Computed values

When W3MoS4Te4 (space group Pm) is calculated with LDA, the density of states within about 0.4 eV of the Fermi level is 0.324 states/eV per atom.
When Hf4N3 (space group I4/mmm, tetragonal) is calculated with PBEsol, the volume is 13 Å³ per atom.
We ran r²SCAN on a two-dimensional crystal of ordered GeSe0.25S0.75 and found that its electron affinity is 3.1 eV.
We ran r2SCAN+rVV10 on the ordered In0.2Al0.8P0.6As0.4(11-20) surface (space group R3m, rhombohedral) (thickness t = 4.0 Å) (remark: doubtful: it includes the strain energy of another functional's geometry) and found that its surface energy is 0.8 J/m².
We ran PBE on a film with its surfaces parallel to the (11-20) planes of ZrB2 (thickness t ≈ 9 Å) and found that its work function is 3.9 eV.
We ran PET-MAD-S 1.6 (machine-learned potential) on In replacing Ge (In_Ge) (next to 3 Se) in a sheet of Ge3SSeTe (substitution level 1/12) (remark: doubtful: it includes the strain energy of another functional's geometry) and found that its substitution energy is -0.9 eV.
When the ordered Hf0.5Ti0.5O2(0 1 0) surface (space group P21/m, monoclinic) (thickness t = 7.3 Å) is calculated with PBE, the ionization energy is 7.4 eV.
When the In6As5Sb(0 1 0) surface (space group Cm, monoclinic) (thickness t = 19.6 Å) is calculated with PBEsol, the calculated band gap is 0.3 eV.
We ran r²SCAN on HfZrTi2Ge2Si6 (space group C2) and found that its density of states within about 0.4 eV of the Fermi level is 0.323 states/eV per atom and its energy of mixing from HfTiGeSi3 and ZrTiGeSi3 in the C2 structure is 0.160 meV/atom.
When the ordered Mg0.5Zn0.5O(1 0 0) surface (space group Pmn21, orthorhombic) (thickness t = 9.8 Å) is calculated with PW91 (remark: doubtful: it includes the strain energy of another functional's geometry), the surface energy is 1.3 J/m².
When a two-dimensional crystal of Tl2O (space group R-3m, rhombohedral) (number of layers: 1) is calculated with PBE+D3(BJ), the cleavage energy is 0.4 J/m².
When Li5TlIn (space group R3m, rhombohedral) is calculated with PET-OMat-S (machine-learned potential), the volume is 19 Å³ per atom.
We ran PBEsol on the BeCo(1 1 0) surface (space group Pm-3m, cubic) (thickness t = 7.3 Å) and found that its density of states within about 0.2 eV of the Fermi level is 1.020 states/eV per atom, its spin polarisation near the Fermi level is -49.15 % and its largest spin moment on one atom is 0.841 μB.
When the NiIn2(1 0 1) surface (space group I4/mcm, tetragonal) (thickness t = 6.3 Å) is calculated with PBE, the mean distance to the nearest neighbour is 2.623 Å, the distance between the film's outermost nuclei is 4.938 Å and the shortest distance between two atoms is 2.591 Å.
When Ti substituting for Al in Sc2InAlO6 (space group R3) (1 in 4) is calculated with LDA, the lattice constant a is 5.186 Å, the lattice constant c is 13.91 Å, the mean distance from the doped site to its 6 nearest neighbours is 1.996 Å and the change in volume per atom is 1.373 %.
We ran r²SCAN on the KO3Br(11-20) surface (space group R3m, rhombohedral) (thickness t = 18.1 Å) and found that its ionization energy is 6.6 eV.